{"formula": "amorphous TiO2 surface with an OH density of 4.1 nm⁻²", "case": "reaction [C2H3O2]* + HfCl4 → Cl* + [C2H3O2]HfCl3* at a full inhibitor layer of acetic acid (bound by AcOH + OH* → C2H3O2* + H2O; 4.1 per nm²), less one molecule per cell,, A = 1.46 nm² per cell", "xc": "ωB97M-V//r2SCAN+rVV10", "remark": "not checked against measurements; one patch of a glass that a learned potential made", "saddle-point energy relative to the isolated reactants [eV]": -0.33, "energy barrier with respect to the adsorbed state [eV]": 0.92, "energy of the adsorbed products relative to the separated reactants [eV]": -1.44}
{"formula": "Ru(CH3C(CH)CHC(CH2)CH3)(EtCp) adsorbed on Ru(0001)", "xc": "r2SCAN+rVV10//rev-vdW-DF2", "remark": "the same calculation in rev-vdW-DF2 missed its lab check; some starts fell apart, so it may be short-lived", "reaction energy of formation from solid ruthenium, gaseous CH4 and gaseous H2 [eV]": 11.47}
{"formula": "hydroxylated monoclinic HfO2(-111), with 2.3 terminal OH and 2.3 bridging OH per nm²", "case": "band of the Hf-O stretch of O bonded to two Hf (mixed with the skeletal bend at Hf bonded to two Cl and two O; one mode per cell) at the reacting site after the step O-H* + O-HfCl3* → (O)2HfCl2* + HCl (earlier: HfCl4 binds at O-H and loses Cl as HCl), 1.3 nm² cell", "xc": "r2SCAN+rVV10", "remark": "the product may have lower forms; less sure, as it couples to atoms that were held", "contrib. of named motion to band [%]": 41}
{"formula": "amorphous InGaZnO4 of low density (4.75 g/cm³)", "case": "In atom (neighbours O at 2.01, 2.05, 2.06 and 2.06 Å; nearest metal Ga at 3.16 Å; 3.16 Å from the defect) at an O vacancy (charge +1; the missing O was bonded to 1 In and 1 Ga; nearest metals Ga at 1.9 Å, In at 1.9 Å, In at 3.2 Å, Zn at 3.5 Å and Zn at 3.9 Å)", "xc": "LAK on r2SCAN geometries", "remark": "not checked against measurements; a learned potential made the glass; the isotropic part lacks core polarization; this form is never the stable one in HSE06", "A_iso(¹¹⁵In) [MHz]": -24.5, "¹¹⁵In HFCC (smallest-magnitude principal component) [MHz]": -23.6, "principal value of A(¹¹⁵In) with the second-largest magnitude [MHz]": -24.4, "¹¹⁵In hyperfine coupling tensor principal component (largest in magnitude) [MHz]": -25.6}
{"formula": "amorphous In-Ga-Zn oxide (In:Ga:Zn = 1:2:1)", "case": "O atom (of a hydroxyl; neighbours Ga at 1.87 Å (which has 4 O), In at 2.21 Å (6 O), Zn at 2.30 Å (5 O); H at 0.977 Å; 0.98 Å from the defect) at interstitial H (charge +1; as a hydroxyl; nearest metals Ga at 2.4 Å, Zn at 2.7 Å, In at 2.7 Å, Ga at 2.8 Å and In at 3.0 Å)", "xc": "LAK with a full core hole on r2SCAN geometries", "remark": "such values missed their lab check; a learned potential made the glass", "shift in the O K-edge absorption threshold with respect to the same atom without the defect [eV]": 2.29, "defect-induced shift of the same atom's O K-edge absorption centroid [eV]": 0.87}
{"formula": "gas-phase dissociative electron attachment e⁻ + Zr(CF3)(OMe)3 → Zr(OMe)3⁻ + CF3", "xc": "r2SCAN-D4//ωB97X-D3(BJ)", "remark": "not checked against measurements", "thermochemical onset at 0 K [eV]": 2.86}
{"formula": "TiC", "sg": "Fm-3m", "case": "B migration by the interstitial mechanism, at the highest saddle for diffusion in three dimensions, B next to 2 C", "xc": "r2SCAN meta-GGA", "remark": "rough, from a coarse k-mesh", "V_rel [Å^3]": 9.6}
{"formula": "gas-phase ion-pair formation e⁻ + AlMe3(PH3) → AlMe2(PH3)⁺ + CH3⁻ + e⁻", "xc": "PBE0-D3(BJ)//ωB97X-D3(BJ)", "remark": "not checked against measurements", "thermochemical onset at 0 K [eV]": 8.74}
{"formula": "ZB Al0.67Sc0.33N containing 4.17% calcium and 4.17% silicon (cation basis)", "case": "relaxed lattice parameters and positions (zero stress), one Al28Sc16Si2Ca2N48 SQS, no configurational averaging", "xc": "r2SCAN+rVV10", "mean Al charge state from Bader partitioning, positive for electron loss [e]": 2.48, "mean Sc charge state from Bader partitioning, positive for electron loss [e]": 1.86, "mean Ca charge state from Bader partitioning, positive for electron loss [e]": 1.41, "mean Si charge state from Bader partitioning, positive for electron loss [e]": 3.12, "mean N charge state from Bader partitioning, positive for electron loss [e]": -2.26}
{"formula": "gas-phase dissociation SiCl3(NEt2) → SiCl3 + NEt2", "xc": "B2GP-PLYP-D3(BJ)//ωB97X-D3(BJ)", "remark": "not checked against measurements", "BDE at 0 K [eV]": 4.17}
{"formula": "gaseous SF6", "case": "name: sulfur hexafluoride", "xc": "ωB97M-V//ωB97X-D3(BJ)", "remark": "unsure, as CCSD(T) disagrees; may be wrong, to judge by measurements", "adiabatic electron affinity [eV]": 1.45}
{"formula": "wurtzite AlN", "case": "B(Al)–H(i) complex, charge -1, Cs symmetry, local vibrational mode: the highest of 5, mainly a stretch of B-H", "xc": "r2SCAN meta-GGA", "remark": "the neighbours' giving way would lower it by roughly 2%", "anharmonic fundamental frequency in the independent-mode approximation [1/cm]": 2358, "ν_anh(0→2) [1/cm]": 4654, "ν_anh(0→1) with D replacing H [1/cm]": 1727, "hydrogen-to-deuterium ratio of anharmonic vibrational wavenumbers": 1.365, "relative anharmonic shift from the harmonic wavenumber [%]": -2.7}